[AM05] ZnSiPAs (space group Cc, No. 9), (010) slab, 11.6 Å slab: valence band maximum below the vacuum level = 5.2 eV